r²SCAN+rVV10 gives the reaction PH2* + H* → PH* + H2(g) (elimination from an adsorbed fragment; the group's H leaves with the other site's H) at the two atoms of one dimer (Ge-PH2 and Ge-H) on otherwise H-terminated Si(001)-(2×1) (slab model with a 2.36 nm² lateral cell) (remark: its electronic state is in doubt; the path's product lies well above the lowest) a ZPE(separated products) − ZPE(initial state) of -0.19 eV.